Computed values

[PET-OMat-S (machine-learned potential)] monoclinic GeNiRuSi in P2₁, (001) facet, 14.1 Å thick layer: surface formation energy = 1.49 J/m^2
[r2SCAN meta-GGA] monoclinic NiPt₃Si₄ in P2₁/m, (010) facet, 8.8 Å thick layer: surface formation energy = 1.65 J/m^2
[MACE-MPA-0+D3(BJ) (machine-learned potential)] AlN in Fm-3m, (001) surface, 10.1 Å film: surface formation energy = 1.93 J/m^2
[PW91] rhombohedral IrRu in R3̄m, (112̄0) facet, 6.8 Å thick layer: surface formation energy = 3.11 J/m^2
[DFT (PBEsol)] TiO in P-62m, (10-11) surface, 7.1 Å film: surface formation energy = 1.79 J/m^2
[PET-OMat-S (machine-learned potential)] orthorhombic AgBiCl₂S in Cmcm, (100) facet, 8.0 Å thick layer: surface formation energy = 0.17 J/m^2
[rigid-ion Morse (force field)] ilmenite NiTiO3 in R-3, (0001) surface, 4.6 Å film: surface formation energy = 2.41 J/m^2
[r2SCAN meta-GGA] B3SbAs2 in Imm2, (010) surface, 5.2 Å film: surface formation energy = 1.58 J/m^2